Computed values

At the RPBE level, interfacial O in the Ru(0001)/bcc-Ta(110) coincidence-lattice supercell (one solute atom per 0.76 nm², matched at 6:5 surface cells, rotated by 19.5°, Ta strained by 0.2% and -1.8%) (remark: the same calculation in r2SCAN missed its lab check; an idealized interface, with no sites tried inside the Ta; the conductor would break within itself first) shows a Rice-Wang change in the work of separation per solute atom (negative if embrittling) (solute on the Ru fracture surface) of 0.24 eV. According to r²SCAN, S substituting for Mo at the (103)[010] symmetric tilt grain boundary in C11b MoSi2 (one solute atom per 0.99 nm²) (remark: not checked against measurements) has a Rice-Wang change in the work of separation per solute atom (negative if embrittling) (solute left where the cleavage finds it) of -5.18 eV, a change in the work of separation per area (solute left where the cleavage finds it) of -0.84 J/m² and a free-surface segregation energy from a substitutional site in bulk MoSi2 (negative if bound) (solute left where the cleavage finds it) of -6.35 eV. According to RPBE, Cu substituting for Co at the coincidence interface of Si-terminated CoSi2(111) with N-terminated WC-type TaN(0001) (one solute atom per 0.86 nm², matched at 7:12 surface cells, rotated by 10.9°, TaN strained by -2.2% and -2.2%) (remark: the same calculation in r2SCAN missed its lab check; an idealized interface, with no sites tried inside the TaN; a lower structure may exist; the clean interface may be only metastable; the conductor would break within itself first; the fracture surfaces are metastable) has a Rice-Wang change in the work of separation per solute atom (negative if embrittling) (solute on the TaN fracture surface) of 1.20 eV. According to r²SCAN, carbon segregated at the Ru(0001)∥Ta-terminated WC-type TaN(0001) coincidence interface (one solute atom per 1.01 nm², matched at 16:13 surface cells, rotated by 13.9°, TaN strained by 2.2% and 2.2%) (remark: this method missed its lab check; an idealized interface, with no sites tried inside the TaN; the host has moments that may be an artifact; the conductor would break within itself first) has a Rice-Wang change in the work of separation per solute atom (negative if embrittling) (solute on the Ru fracture surface) of 0.59 eV and a change in the work of separation per area (solute on the Ru fracture surface) of 0.09 J/m².